Simulation summary

polar orthorhombic (Pca21) HfO2, (011)-oriented layer strained biaxially by +3%, whole-crystal polarization flip in which oxygen goes through the planes of metal atoms, by way of Pbcm | LDA (remark: the same calculation in r2SCAN+rVV10 missed its lab check; real films switch at far lower fields) | ideal coercive field from the steepest point of the switching energy profile, forward 16.6 MV/cm | intrinsic switching field from the maximum slope of the energy path, backward 16.6 MV/cm